Computed values

Task: estimate the PBEsol on r2SCAN+rVV10 geometries result for 180° domain wall on (100) in ferroelectric orthorhombic Pca2_1 HfO₂ with N substituted for O at the wall (with the tetragonal pattern reversed and the polar layers in register, charge -1, defect at (0.25, 0.25, 0.25) of the non-polar parent's cell, 4-fold O site, one defect per 51 Å² of wall, wall moving with oxygen crossing the cation plane) (remark: not checked against measurements; uncorrected for its images' field, which can attract the wall).
Answer: domain-wall step barrier through the defect, easier direction 0.057 eV, ΔE‡ of the domain-wall step through the defect, harder direction 0.190 eV, ΔE_barrier for the DW to pass the defect, overall, easier direction 0.249 eV and Ea for domain-wall motion past the defect (overall, hard direction) 0.250 eV